Simulation summary

Zn4SSe3 (P-4m2, tetragonal), As_Se (site 2 of 2), 1 out of 12 | TASK (remark: doubtful) | net magnetic moment of the simulation cell (spin only) 0.333 Bohr magnetons | maximum site-projected spin moment 0.078 Bohr magnetons
CuAlSe2 (P42/m, tetragonal), neutral Al_Se, 32-atom supercell | DFT (LDA) | net magnetic moment of the simulation cell (spin only) 0.984 Bohr magnetons | maximum site-projected spin moment 0.229 Bohr magnetons
H2CuSeO5 (P-1), neutral F interstitial, 36-atom cell | DFT (r2SCAN) | net magnetic moment of the simulation cell (spin only) 5 Bohr magnetons | maximum site-projected spin moment 0.943 Bohr magnetons
D019 MoCo3 (P63/mmc, hexagonal), Ta_Co, 1 out of 18 | rMS-RPBEl (remark: doubtful) | net magnetic moment of the simulation cell (spin only) 9.421 Bohr magnetons
double perovskite LiLa2MoO6, neutral V_Mo, 40-atom supercell | r²SCAN+D3(BJ) | net magnetic moment of the simulation cell (spin only) 2 Bohr magnetons | maximum site-projected spin moment 0.700 Bohr magnetons
rhombohedral ScCuO2, Ti_Sc, 1 out of 13 | DFT (PBEsol) | net magnetic moment of the simulation cell (spin only) 1 Bohr magnetons | maximum site-projected spin moment 0.588 Bohr magnetons
W2CrS4Se2 (P3m1, trigonal), neutral Cr_i, 36-atom supercell | DFT (r2SCAN) (remark: doubtful: the cells may be in different spin or electronic states, so their differences needn't come from the stated change) | net magnetic moment of the simulation cell (spin only) 14 Bohr magnetons | maximum site-projected spin moment 3.874 Bohr magnetons
Pu4SeS3 (Pm-3m), neutral Pu vacancy (next to 6 S), 32-atom cell | hybrid DFT (HSE06) | net magnetic moment of the simulation cell (spin only) 80.01 Bohr magnetons | maximum site-projected spin moment 4.880 Bohr magnetons
YbMnSb2 (P4/nmm, tetragonal), neutral V_Mn, 32-atom supercell | hybrid DFT (HSE06) (remark: doubtful; 4f moments left out) | net magnetic moment of the simulation cell (spin only) 1.75 Bohr magnetons | maximum site-projected spin moment 4.215 Bohr magnetons
Al4N3P (Pm, monoclinic), neutral V_N (site 2 of 3), 32-atom supercell | r²SCAN+D3(BJ)-ATM | net magnetic moment of the simulation cell (spin only) 1 Bohr magnetons | maximum site-projected spin moment 0.078 Bohr magnetons
CsKNa2Te2 (C2/m), Hg substituting for Na, 1 in 8 | vdW-DF2 (remark: doubtful: the moment doesn't fit the electron count, so bands are partly filled on this k-mesh) | net magnetic moment of the simulation cell (spin only) 0.524 Bohr magnetons | maximum site-projected spin moment 0.123 Bohr magnetons
A-type Y2O3 (P-3m1), H substituting for O (6-fold site), 3.7% H | DFT (r2SCAN) | net magnetic moment of the simulation cell (spin only) 1 Bohr magnetons | maximum site-projected spin moment 0.099 Bohr magnetons